Q: What does SevenNet-l3i5 (machine-learned potential) give for Al1 Nb1 O4 [P2₁/c, #14]?
A: The mean atomic volume is 9.7 Å^3/atom.